1. RbCuZrS3 (Cmcm): r2SCAN+D4 average volume per atom 22.4 Å³ per atom